Formula  Space group  Method  Result
tetragonal NiZn  -  r²SCAN  current spin polarisation (positive for majority spin) 0.00 %; minimum directional plasma frequency 5.52 eV; ωp (maximum over directions) 8.07 eV; ρλ product 9.8 10⁻¹⁶ Ω m²; resistivity–mean free path product along the most favorable axis 6.3 10⁻¹⁶ Ω m²; worst-axis ρλ product 13.6 10⁻¹⁶ Ω m²
Ru2TiGe  P4/mmm, no. 123  HSE  calculated electronic band gap 0.00 eV